Simulation summary

Task: estimate the r²SCAN result for SrIrGaSn (R3m).
Answer: average Sr Bader charge 1.39 e, average Ir Bader charge -1.53 e, average Ga Bader charge 0.13 e and average Sn Bader charge 0.02 e